Calculated properties

Crystal  Symmetry  Theory  Remark  Energy of formation [eV per atom]
Cd2MgS3  I4/mmm  vdW-DF-C09  doubtful: it includes the strain energy of another functional's geometry  -1.04
Ga4Al3N3As4  Imm2  r²SCAN  -  -0.43
Ba2CdSeO6  Fm-3m  PBEsol+D3(BJ)  -  -1.90
HfZr2NbSe8  P2/m  LDA  doubtful: it includes the strain energy of another functional's geometry  -1.19